HSE06 predicts that a (010) film of Ag2PdF4 (about 9 Å thick (on the ordered crystal's own axes), with Br for the outermost F) has a CBM depth below vacuum of 4.00 eV. HSEsol gives the (010) surface of Ba2Si (space group Pnma) (10.5 Å film) a CBM depth below vacuum of 1.84 eV. HSE06+D3 gives a sheet of 16H polytype of cadmium iodide (space group P63mc) (1 layer) a CBM depth below vacuum of 3.54 eV. TASK gives the monoclinic Ga5AlN3Sb3(010) surface (space group Cm) (16.7 Å film) a CBM depth below vacuum of 3.51 eV. LDA predicts that the (100) surface of SrTe3 (space group P-421m) (15.5 Å film) has a CBM depth below vacuum of 4.33 eV. SCAN gives the (010) surface of Ag2Au2AsF (space group Fdd2) (7.1 Å film) a CBM depth below vacuum of 5.33 eV. HISS predicts that the rhombohedral CsReF6(11-20) surface (space group R-3) (8.0 Å film) has a CBM depth below vacuum of 5.20 eV. PBEsol+D3(BJ) predicts that the orthorhombic zinc diphosphide(100) surface (space group Pna21) (9.2 Å film) has a CBM depth below vacuum of 3.74 eV. PBEsol predicts that a sheet of ZnB2C8N8 has a CBM depth below vacuum of 4.62 eV. BEEF-vdW predicts that the monoclinic Cs2SrPb2Se4(100) surface (space group C2/m) (8.3 Å film) has a CBM depth below vacuum of 3.12 eV. LDA gives the trigonal Cd2ZnS2Te(11-20) surface (space group P3m1) (6.2 Å film) a CBM depth below vacuum of 3.95 eV. LDA gives a sheet of Sn2Pt2SSe7 (space group Cm) (2 layers) (remark: doubtful) a CBM depth below vacuum of 4.94 eV. r2SCAN+rVV10 predicts that the rhombohedral InSbSnS(11-20) surface (space group R3m) (4.8 Å film) has a CBM depth below vacuum of 3.86 eV. HSE06 predicts that the hexagonal Sc2CS(11-20) surface (space group P63/mmc) (6.8 Å film) has a CBM depth below vacuum of 2.80 eV. rev-vdW-DF2 gives a sheet of Janus SnSSe (3 layers) (remark: doubtful) a CBM depth below vacuum of 5.98 eV. r²SCAN gives the tetragonal BaCuPS4(100) surface (space group I-4) (6.8 Å film) a CBM depth below vacuum of 2.67 eV.